Simulation summary

crystal; space group; case; theory; result
orthorhombic GaCrAg2F8 (010) surface; Cmmm, no. 65; 7.6 Å thick film; HSE06; max. atomic spin moment ms 2.568 μB
In2Sb4O8BrCl; I4/mmm; -; GGA-PBEsol; ΔEf -1.44 eV atom⁻¹